First-principles data

At the r2SCAN+rVV10 level, the etch step (*Ge)2(*GeBr)GeBr + Cl(g) → (*Ge)2GeBrCl + *GeBr• (Cl• breaking the Ge-Ge dimer bond) on Ge(100)-(2×1):Br with one Br on each dimer atom (surface area of 1.28 nm² per cell) shows a length of the new Ge-Cl bond in the product of 2.19 Å.